According to MS0, Al4GeSb2Te (I-42m, tetragonal) has a formation energy of -0.3 eV/atom.